Computed values

At the HSE06//r2SCAN+rVV10 level, the removal of one surface atom as GeCl2(g) on H-terminated Ge(110) (one H per top Ge atom) with 2.9 HCl per nm² adsorbed (lateral cell area of 1.36 nm²) (remark: not checked against measurements; a rebuilt layer, which a real surface needn't reach; an upper bound) shows a lowest-energy removal cost among the sites examined, any ligands taken off the surface of 0.65 eV.
At the r2SCAN+rVV10 level, the removal of one surface atom as HfCl4(g) on initially uncovered monoclinic-phase HfO2 (-111) facet following adsorption of 5.3 HCl per square nanometre (lateral cell area of 1.31 nm²) (remark: not checked against measurements; a rebuilt layer, which a real surface needn't reach; an upper bound) shows a lowest-energy removal cost among the sites examined, any ligands taken off the surface of 6.97 eV.
At the HSE06//r2SCAN+rVV10 level, the removal of one surface atom as GeCl4(g) on initially bare rutile GeO2(110), after replacing 5.6 O per nm² by 2 Cl each (1.07 nm² cell) (remark: not checked against measurements; a rebuilt layer, which a real surface needn't reach; an upper bound; sensitive to the slab's thickness) shows a lowest-energy removal cost among the sites examined, any ligands taken off the surface of 0.14 eV.
At the RPBE//r2SCAN+rVV10 level, the removal of one surface atom as SiF4(g) on partially F-substituted Si(100)-(2×1):Br (one Br per dimer atom, 5.1 Br nm⁻² exchanged for F) (lateral cell area of 1.18 nm²) (remark: not checked against measurements; an upper bound) shows a lowest-energy removal cost among the sites examined, any ligands taken off the surface of 3.77 eV.
According to HSE06//r2SCAN+rVV10, the removal of one surface atom as MoCl5(g) on single-layer MoS2 with 8.6 adsorbed Cl atoms per nm² (lateral cell area of 1.40 nm²) (remark: not checked against measurements; a rebuilt layer, which a real surface needn't reach; an upper bound; its electronic state is in doubt) has a lowest-energy removal cost among the sites examined, any ligands taken off the surface of 0.49 eV.
According to RPBE//r2SCAN+rVV10, the removal of one surface atom as Co(g) on CoSi2(111) with an Si-Co-Si surface trilayer, originally bare, with an adsorbed Br density of 12.8 atoms nm⁻² (lateral cell area of 1.10 nm²) (remark: not checked against measurements; a rebuilt layer, which a real surface needn't reach; an upper bound) has a lowest-energy removal cost among the sites examined, any ligands taken off the surface of 5.64 eV.
According to rev-vdW-DF2//r2SCAN+rVV10, the removal of one surface atom as RuF4(g) on initially bare Ru(10-10), after adsorbing 8.7 F per nm² (0.92 nm² cell) (remark: not checked against measurements; an upper bound; its electronic state is in doubt; r2SCAN+rVV10's magnetism here may be an artefact) has a lowest-energy removal cost among the sites examined, any ligands taken off the surface of 6.78 eV.
According to rev-vdW-DF2//r2SCAN+rVV10, the removal of one surface atom as SiF4(g) on α-quartz SiO2(10-10) with 7.6 vicinal silanols per nm², after replacing 5.3 OH per nm² by F (1.31 nm² cell) (remark: not checked against measurements; an upper bound) has a lowest-energy removal cost among the sites examined, any ligands taken off the surface of 4.68 eV.
According to r2SCAN+rVV10, the removal of one surface atom as TiF4(g) on fluorinated anatase TiO2(001), with 4.7 terminal F per nm², after replacing 4.7 O per nm² by 2 F each (1.28 nm² cell) (remark: not checked against measurements; a rebuilt layer, which a real surface needn't reach; an upper bound) has a lowest-energy removal cost among the sites examined, any ligands taken off the surface of 3.97 eV.
According to rev-vdW-DF2//r2SCAN+rVV10, the removal of one surface atom as Rh(g) on bare Rh(100) following nitrogen adsorption, 0.9 × 10¹⁴ cm⁻² N added (lateral cell area of 1.15 nm²) (remark: not checked against measurements; an upper bound) has a lowest-energy removal cost among the sites examined, any ligands taken off the surface of 6.68 eV.
At the r2SCAN+rVV10 level, the removal of one surface atom as GaF3(g) on initially bare GaN(10-10), after replacing 4.1 N per nm² by 3 F each (0.99 nm² cell) (remark: not checked against measurements; an upper bound) shows a lowest-energy removal cost among the sites examined, any ligands taken off the surface of 3.17 eV.
According to r2SCAN+rVV10, the removal of one surface atom as NO(g) on initially bare cubic TaN(100), after replacing 5.2 N per nm² by 2 O each (0.77 nm² cell) (remark: not checked against measurements; a rebuilt layer, which a real surface needn't reach; an upper bound; r2SCAN+rVV10's magnetism here may be an artefact; the slab may be too thin; the starting surface has a lower form) has a lowest-energy removal cost among the sites examined, any ligands taken off the surface of 8.86 eV.
According to RPBE//r2SCAN+rVV10, the removal of one surface atom as SiI3(g) on 4H-SiC(000-1), with one H on each top C atom, after replacing 12.2 H per nm² by I (0.98 nm² cell) (remark: not checked against measurements; a rebuilt layer, which a real surface needn't reach; an upper bound; on the hexagonally stacked one of this polytype's two terraces) has a lowest-energy removal cost among the sites examined, any ligands taken off the surface of 1.91 eV.
At the r2SCAN+rVV10 level, the removal of one surface atom as AsCl3(g) on initially clean GaAs(110) with 6.7 adsorbed HCl molecules per nm² (lateral cell area of 1.35 nm²) (remark: not checked against measurements; a rebuilt layer, which a real surface needn't reach; an upper bound) shows a lowest-energy removal cost among the sites examined, any ligands taken off the surface of 4.40 eV.
According to r2SCAN+rVV10, the removal of one surface atom as AgBr(g) on initially bare Ag(111), after adsorbing 4.6 Br per nm² (0.86 nm² cell) (remark: not checked against measurements; an upper bound) has a lowest-energy removal cost among the sites examined, any ligands taken off the surface of 3.83 eV.
At the r2SCAN+rVV10 level, the removal of one surface atom as NH3(g) on rearranged, otherwise bare β-Si3N4(0001) slab with H adatoms at an areal density of 18.7 nm⁻² (lateral cell area of 1.50 nm²) (remark: not checked against measurements; a rebuilt layer, which a real surface needn't reach; an upper bound) shows a lowest-energy removal cost among the sites examined, any ligands taken off the surface of 1.78 eV.
At the r2SCAN+rVV10 level, the removal of one surface atom as IrF6(g) on bare Ir(100) following fluorine adsorption, 20.4 × 10¹⁴ cm⁻² F added (lateral cell area of 1.18 nm²) (remark: not checked against measurements; a rebuilt layer, which a real surface needn't reach; an upper bound) shows a lowest-energy removal cost among the sites examined, any ligands taken off the surface of 0.91 eV.
At the rev-vdW-DF2//r2SCAN+rVV10 level, the removal of one surface atom as Si(g) on initially bare Si0.5Ge0.5(100), with buckled dimers (p(2×2)), after adsorbing 3.3 O per nm² (1.23 nm² cell) (remark: not checked against measurements; a rebuilt layer, which a real surface needn't reach; an upper bound; one random arrangement of the alloy) shows a lowest-energy removal cost among the sites examined, any ligands taken off the surface of 6.36 eV.
At the rev-vdW-DF2//r2SCAN+rVV10 level, the removal of one surface atom as PdBr2(g) on initially bare Pd(111), after adsorbing 5.1 Br per nm² (0.79 nm² cell) (remark: not checked against measurements; an upper bound; its electronic state is in doubt; r2SCAN+rVV10's magnetism here may be an artefact) shows a lowest-energy removal cost among the sites examined, any ligands taken off the surface of 5.55 eV.
At the r2SCAN+rVV10 level, the removal of one surface atom as ZrO2(g) on initially bare ZrN(100), after adsorbing 2.4 O per nm² (0.84 nm² cell) (remark: not checked against measurements; a rebuilt layer, which a real surface needn't reach; an upper bound) shows a lowest-energy removal cost among the sites examined, any ligands taken off the surface of 7.21 eV.
At the HSE06//r2SCAN+rVV10 level, the removal of one surface atom as CCl(g) on diamond(111), with one H on each top C atom, after replacing 13.7 H per nm² by Cl (0.88 nm² cell) (remark: not checked against measurements; an upper bound; this coverage is unstable against its neighbours, or a lower structure was missed) shows a lowest-energy removal cost among the sites examined, any ligands taken off the surface of 5.89 eV.
According to rev-vdW-DF2//r2SCAN+rVV10, the removal of one surface atom as NO(g) on O-substituted NbN(100) (1.3 N per nm² replaced, starting from the bare surface) (lateral cell area of 0.78 nm²) (remark: not checked against measurements; a rebuilt layer, which a real surface needn't reach; an upper bound) has a lowest-energy removal cost among the sites examined, any ligands taken off the surface of 6.91 eV.
According to rev-vdW-DF2//r2SCAN+rVV10, the removal of one surface atom as Nb(g) on Nb (110) surface, no adsorbates (lateral cell area of 0.92 nm²) (remark: not checked against measurements; an upper bound) has a lowest-energy removal cost among the sites examined, any ligands taken off the surface of 8.63 eV.
At the r2SCAN+rVV10 level, the removal of one surface atom as H2O(g) on initially uncovered monoclinic-phase WO3 (001) facet following adsorption of 3.7 HF per square nanometre (lateral cell area of 1.08 nm²) (remark: not checked against measurements; an upper bound) shows a lowest-energy removal cost among the sites examined, any ligands taken off the surface of 1.39 eV.